{"compound": "ordered Mo0.25W0.75", "space_group": "Fm-3m", "system": "lattice fixed to that of Nb3Mo", "method": "DFT (PBEsol)", "electronic density of states near the Fermi level (within about 0.2 eV) [states/eV per atom]": 0.546}
{"compound": "V2B3", "space_group": "Cmcm", "method": "DFT (r2SCAN)", "electronic density of states near the Fermi level (within about 0.2 eV) [states/eV per atom]": 0.377}
{"compound": "MgCdSSe", "space_group": "R3m", "system": "uniaxial [0001] strain of -1.2%", "method": "HSE06@PBE", "theoretical smallest valence-to-conduction band gap at the same k-point [eV]": 2.593}
{"compound": "Ag2InGaTe4", "space_group": "Ama2", "method": "DFT (PBE)", "crystallographic density D_x [g/cm³]": 5.618, "mean distance to the closest neighbouring atom [Å]": 2.728, "cell parameter a [Å]": 9.146, "b [Å]": 9.117, "cell length c [Å]": 12.91}
{"compound": "body-centered cubic Nb", "lab value": "shear modulus = 37.5 GPa (bcc), Young's modulus = 110 GPa (bcc), C11 = 245.6 GPa (single crystal, 300 K), C12 = 134 GPa (single crystal, 298 K, adiabatic), C44 = 28.7 GPa (single crystal, 300 K), Poisson's ratio = 0.38 (annealed)", "method": "GFN1-xTB (tight binding)", "VRH shear modulus G [GPa]": 35.86, "isotropic Young's modulus in the Voigt–Reuss–Hill (VRH) scheme [GPa]": 95.96, "stiffness matrix element C11 [GPa]": 140.7, "stiffness matrix element C12 [GPa]": 77.87, "stiffness matrix element C44 [GPa]": 39.15, "Poisson's ratio from the Hill-averaged bulk and shear moduli": 0.338}
{"compound": "Sc2Ge2Te5", "space_group": "P-3m1", "method": "rev-vdW-DF2", "atomic volume [Å³ per atom]": 28.5}
{"compound": "ZrTaWC3", "space_group": "P-3m1", "system": "uniaxial [1-100] strain of -0.8%", "method": "DFT (PBEsol)", "cell parameter a [Å]": 3.147, "cell length c [Å]": 15.53, "crystallographic density D_x [g/cm³]": 12.21, "mean distance to the closest neighbouring atom [Å]": 2.214, "minimum first-shell distance around Ta [Å]": 2.216, "longest Ta–neighbour distance in the first coordination sphere [Å]": 2.232}
{"compound": "Si3C2", "space_group": "R3m", "system": "on the lattice of Ge3C2", "method": "DFT (LDA)", "remark": "doubtful", "electronic density of states near the Fermi level (within about 0.2 eV) [states/eV per atom]": 0.248}